amorphous SiCN:H with a hydrogen content of 21 at.% (simulation cell Si₄₆N₃₂C₂₆H₂₈), reaction Si-H + HBr → Si-Br + H2 of one molecule with one Si-H bond, at one 1.5 Å bond picked as typical, with the attacked Si bonded to H at 1.50, C at 1.82, C at 1.84 and C at 1.88 Å, and the leaving H to 1 Si, in the product
functional: r2SCAN+rVV10
remark: the glass is a bond-switching model
distance from the attacked Si to the molecule's Br: 2.29 Å